Calculated properties

PBEsol predicts that LiICl$_{2}$ (R$\bar{3}$m) has a calculated E$_{g}$ (direct) of 1.952 eV.
r2SCAN predicts that Pb3ZrHf2O9 (P4mm) has a calculated E$_{g}$ (direct) of 3.061 eV.